PET-OMat-S (machine-learned potential) gives Ti2Mo2CN3 [Imm2, no. 44] a ΔE_f of -0.9 eV/atom.

PBEsol+DMFT gives Sr2FeAuO6 [R-3, no. 148] (remark: not the ground state) a maximum dynamically screened moment of a d shell in the paramagnetic state of 3.769 Bohr magnetons and a largest instantaneous d-shell magnetic moment of 3.928 Bohr magnetons.